Computed values

formula  space group  functional  remark  result
Fr3LaAs2O8  P-3m1, No. 164  DFT-r2SCAN  -  formation energy from the elements -2.15 eV/atom
Pr2H4S  R-3m, No. 166  r²SCAN shifted to the HSE06 gap  4f levels left out  computed absorption onset relative to the band gap 0.14 eV; optical absorption edge at 10 μm⁻¹ (direct transitions only) 3.13 eV; 589 nm absorption coefficient due to k-conserving transitions 0.00 per μm; ideal solar cell efficiency for a 0.5 μm thick absorber with direct absorption only 16.8 %
Bi2Ag2BaO6  C2/m, No. 12  DFT-r2SCAN  -  EFG Vzz (Ag) -23.8 ×10²¹ V/m²; silver electric field gradient (EFG) asymmetry parameter 0.14; EFG Vzz (Ba) 15.0 ×10²¹ V/m²; barium electric field gradient (EFG) asymmetry parameter 0.82; magnitude of e²qQ/h at the Ba site 85.3 MHz; highest-frequency Ba NQR line 47.2 MHz
NiNaF3  Cmcm, No. 63  r²SCAN+U  -  stiffness matrix element C11 163 GPa; stiffness matrix element C12 45.6 GPa; stiffness matrix element C13 34.4 GPa; stiffness matrix element C22 102 GPa; stiffness matrix element C23 56.8 GPa; stiffness matrix element C33 163 GPa
Zn2Ba3Ge4  C2/m, No. 12  DFT-r2SCAN  -  unscreened free-carrier plasma energy ħω_p 2.00 eV; minimum unscreened plasma energy over polarizations 1.05 eV; energy of the lowest plasmon mode 11.07 eV; absorptance averaged over the solar spectrum in the opaque limit 57 %; luminous transmittance of a 10 nm thick film 29 %; spectral width of the hyperbolic regime 0.08 eV
Sn4PtRuCa2  Amm2, No. 38  DFT-r2SCAN  -  stiffness matrix element C11 109 GPa; stiffness matrix element C12 83.0 GPa; stiffness matrix element C13 45.3 GPa; stiffness matrix element C22 142 GPa; stiffness matrix element C23 44.3 GPa; stiffness matrix element C33 116 GPa
C17H9ClO3  P-1  DFT-HSE06  -  computed band gap 3.34 eV
Al3ZnSc12  P4/mmm, No. 123  DFT-r2SCAN  -  Sc 3d PDOS at EF (states/eV/Sc atom) 0.97; Zn 3d PDOS at EF (states/eV/Zn atom) 0.016; Al 3p PDOS at EF (states/eV/Al atom) 0.18